Computed values

amorphous InGaZnO4 of low density (5.24 g/cm³), O atom (bonded to 1 In, 1 Ga and 1 Zn; 2.14 Å from the defect) at interstitial H (charge +1; as a hydroxyl; nearest metals In at 2.8 Å, Zn at 2.9 Å, In at 3.0 Å, Zn at 3.0 Å and In at 3.1 Å) by LAK on r2SCAN geometries (remark: such values missed their lab check; a learned potential made the glass; includes a lasting rearrangement of the glass) => ¹⁷O QCC (C_Q) 4.44 MHz